Calculated properties

With r²SCAN molecular dynamics, we obtain for the recoil ejection of GeBr from the surface of initially clean asymmetric-dimer Ge(100)-p(2×2) with Br added to a coverage of 6.3 × 10¹⁴ atoms/cm² (one run with GeBr recoiling as a unit at an initial 7.012 eV along the outward normal, bound to the surface by 3 Ge–Ge bonds, its Ge starting 2.18 Å below the uppermost atom, 1.28 nm² supercell at 0 K) a force pulling the GeBr back (at 190.74 fs) of 0.77 eV/Å, a force pulling the GeBr back (at 240.33 fs) of 0.28 eV/Å and a force pulling the GeBr back (at 295.15 fs) of 0.23 eV/Å.